Computed values

When the barium strontium zinc chloride Ba3SrZn3Cl14 in P31m is calculated with SevenNet-l3i5 (machine-learned potential), the formation energy is -1.95 eV/atom. When YAgCuIn in F-43m is calculated with PET-OMat-S (machine-learned potential) (remark: without LO-TO splitting), the highest zone-center phonon is 163 cm-1.